Simulation summary

crystal, system, theory, remark, "occupied KS defect level relative to the CBM, charge state 0 [eV]"
oxygen vacancy point defect in non-crystalline InGaZnO4, "site-averaged (5 sites), O site coordinated by 3 In + 1 Zn", HSE06, "a learned potential made the glass; probably too shallow; leaves out levels buried in the valence band; some of its traps are shallow in r2SCAN, and may ionise in a larger cell", -1.51